SrGa2Sn3 (C2/m)
functional: r2SCAN meta-GGA
cell volume per atom: 28.7 Å³/atom

bismuth dioxide (#15)
functional: r2SCAN meta-GGA
K0: 79 GPa